Calculations on a complex of two neighboring C_S defects, one in each S plane, in free-standing single-layer 2H-WS2 with rev-vdW-DF2 (remark: not checked against measurements) yield a formation energy when neutral (from graphite and α-S) of 6.93 eV.